Calculations on titanium silicide (TiSi) (Cmcm, no. 63) with LDA yield a volume of 14.2 Å³ per atom.

Calculations on the Ba-Pd-Zn-Ga compound BaPdZn$_2$Ga (Imm2, no. 44) (at a pressure of 2 GPa) with HSE06 yield a lowest optical phonon at the zone centre (negative if imaginary) of 30.69 cm⁻¹.

Calculations on hcp Ti (uniaxially strained by +0.5% along [11$\bar{2}$0]) with AM05 (remark: without LO-TO splitting) yield a highest zone-center phonon of 195 cm⁻¹.

Calculations on the La-Au-Mn compound LaAuMn$_2$ (R3m, no. 160) with PBEsol (remark: not the ground state) yield a bulk modulus of 25 GPa.

With r2SCAN, we obtain for mercury lead selenide (HgPb$_3$Se$_4$) (P$\bar{4}$3m, no. 215) a density of 6.339 g/cm³, a mean distance to the nearest neighbour of 2.804 Å, a lattice constant a of 6.680 Å, a mean distance from Hg to its 4 nearest neighbours of 2.711 Å and a mean distance from Pb to its 4 nearest neighbours of 2.958 Å.

With MS-B86bl, we obtain for the Sc-Nb-Pt-Ni compound Sc$_2$NbPt$_6$Ni$_3$ (C2/m, no. 12) a density of states within about 0.4 eV of the Fermi level of 0.480 states/eV per atom.

With HSE06, we obtain for calcium aluminum arsenide (Ca$_3$Al$_2$As$_4$) (C2/c, no. 15) (under biaxial strain of -1.2% in the (010) plane) a longest distance from Ca to its first shell of neighbours of 3.737 Å and a strain normal to the (010) plane of 0.571 %.

Calculations on TaHfCN (R3m, no. 160) with HSE06 yield a density of states within about 0.2 eV of the Fermi level of 0.246 states/eV per atom and a mean Fermi velocity of 8.822 10⁵ m/s.